[rev-vdW-DF2] Nb₃VSe₁₀ [Pm]: near-Fermi-level density of states (DOS, window half-width ≈ 0.4 eV) = 0.293 states/eV per atom
[DFT-PBEsol] Sr₃RuFe₂O₉ [P3̄m1]: near-Fermi-level density of states (DOS, window half-width ≈ 0.4 eV) = 0.416 states/eV per atom, spin polarisation near the Fermi level = 24.02 %, maximum local spin moment = 2.934 Bohr magnetons
[hybrid DFT (HSE06)] copper germanium selenide (Cu₂GeSe₃) [Cm]: near-Fermi-level density of states (DOS, window half-width ≈ 0.4 eV) = 0.193 states/eV per atom
[DFT-PBEsol] La3Cu2O7 [I4/mmm]: near-Fermi-level density of states (DOS, window half-width ≈ 0.4 eV) = 0.199 states/eV per atom, Hill shear modulus = 74.02 GPa, VRH Young's modulus = 194.5 GPa, C11 = 292.8 GPa, C12 = 102.8 GPa, C13 = 125.7 GPa
[DFT (r2SCAN)] Pt₇LiCu₄ [Pmm2]: near-Fermi-level density of states (DOS, window half-width ≈ 0.4 eV) = 0.661 states/eV per atom
[BLYP] SrNiPt3S5O3 [Cm]: near-Fermi-level density of states (DOS, window half-width ≈ 0.4 eV) = 0.329 states/eV per atom, spin polarisation near the Fermi level = 13.37 %, maximum local spin moment = 1.231 Bohr magnetons
[hybrid DFT (HSE06)] IrIn₂ [Fddd], uniaxial strain ε = -1.5% along [100]: near-Fermi-level density of states (DOS, window half-width ≈ 0.4 eV) = 0.393 states/eV per atom, E_strain = 2.063 meV per atom, axial stress under uniaxial loading (tensile positive) = -2.158 GPa
[LDA (VWN)] Fe₉Al₂Ga [P3̄m1]: near-Fermi-level density of states (DOS, window half-width ≈ 0.4 eV) = 0.796 states/eV per atom, spin polarisation near the Fermi level = -26.17 %, maximum local spin moment = 2.315 Bohr magnetons
[hybrid DFT (HSE06)] Hf6Co4Cu5Au [Amm2], -2.4% uniaxial strain along [001]: near-Fermi-level density of states (DOS, window half-width ≈ 0.4 eV) = 0.432 states/eV per atom, E_strain = 4.921 meV per atom, axial stress under uniaxial loading (tensile positive) = -4.005 GPa
[hybrid DFT (HSE06)] Ba₂SrY₃Ag₃Sn₃ [Imm2], under biaxial strain of +2% in the (100) plane, other dimensions fixed: near-Fermi-level density of states (DOS, window half-width ≈ 0.4 eV) = 0.454 states/eV per atom, E_strain = 6.973 meV per atom, mean in-plane stress σ∥ (positive = tensile) = 1.805 GPa
[hybrid DFT (HSE06)] HfMo2Si3C6 [P3m1]: near-Fermi-level density of states (DOS, window half-width ≈ 0.4 eV) = 0.227 states/eV per atom
[DFT (r2SCAN)] Mn3NbZn8 [P3m1]: near-Fermi-level density of states (DOS, window half-width ≈ 0.4 eV) = 0.442 states/eV per atom, spin polarisation near the Fermi level = -16.66 %, maximum local spin moment = 4.038 Bohr magnetons